First-principles data

Nb2WMo4 (space group Fmm2), (100) surface, 7.9 Å film by HSE => E_vac − EF 3.79 eV
La₃Au₄Sn₂ (space group No. 12), (010) slab, 9.4 Å thick film by HSE => density of states N(E) averaged over approximately EF ± 0.2 eV 0.337 states/eV per atom
Y₄RuNi₃ (space group No. 123), (110) slab, 9.5 Å thick film by r²SCAN => E_vac − EF 3.32 eV
Sc₅AuCu₄ (space group No. 123) by HSE => density of states N(E) averaged over approximately EF ± 0.2 eV 0.551 states/eV per atom
InGa₄AlSb₆ (space group No. 8), neutral gallium vacancy (site 2 of 2), pure-element reservoirs, 36-atom supercell by r2SCAN+D4+SOC (remark: doubtful: it includes the strain energy of another functional's geometry) => formation enthalpy 2.24 eV
AgCuSn (space group No. 139) by PET-OMAD-S (machine-learned potential) => C44 0.66 GPa, νH 0.445, longitudinal wave speed cL in a polycrystal 3.337 km/s, S-wave velocity of the polycrystalline material 1.048 km/s, Debye temperature derived from elastic moduli 136.2 K
Sr₂CrNbO₆ (space group No. 12), neutral strontium vacancy, calculated in a cell of 30 atoms by r2SCAN+rVV10 (remark: not the ground state) => total spin moment per cell 7 μB, maximum local spin moment 2.077 μB
β-AgGaO₂, (100) slab, 10.9 Å thick film by HSE => E_surf 0.87 J/m²
Y₂IrIn (space group No. 123) by r²SCAN => unit-cell edge length a 3.468 Å, c-axis lattice parameter 7.762 Å, crystal density 8.626 g cm⁻³, average nearest-neighbor distance 3.049 Å, minimum atomic pair distance r_min 2.963 Å
zinc-blende CdSe (space group F-43m), Sn substituting for Cd, 1 in 16 by HSE => theoretical widest band gap in the vicinity of the Fermi level 0.982 eV, theoretical electronic gap between occupied and empty levels 0.982 eV; vs lab value: undoped CdSe (sphalerite, F-43m): band gap = 1.7 eV (300 K, direct)
BaNiO₂, (100)-oriented film, around 14 Å in thickness by optPBE-vdW => theoretical Eg 0.00 eV
Mo₂Co₃RhCu₂ (space group No. 21) by r2SCAN-L (remark: doubtful: it includes the strain energy of another functional's geometry) => mixing energy relative to MoRh₂Cu and MoCo₂Cu in the I4/mmm structure 21.15 meV/atom